Calculated properties

Crystal & Symmetry & Case & Functional & WF [eV] \\
\hline
ZrNi2Si (zirconium nickel silicide) & - & (10-10) film, about 10 Å thick (on the ordered crystal's own axes) & r2SCAN & 3.60 \\
hexagonal Ni3GeSi & P-6m2 & (11-20) surface, 11.4 Å film & r2SCAN+rVV10 & 5.01 \\
trigonal Rh-Pd compound Rh2Pd7 & P-31m & (10-10) surface, 16.3 Å film & HSE06 & 4.73 \\
rock-salt YSe & Fm-3m & (0 0 1) surface, 14.2 Å film & LDA & 3.23 \\